With r²SCAN, we obtain for silver zinc fluoride (AgZnF5) (C2/c) a net magnetization of 0.00 μB per atom.
Calculations on iridium hafnium silicide (Ir2HfSi) (Cmcm) with r²SCAN yield a net magnetization of 0.00 μB per atom.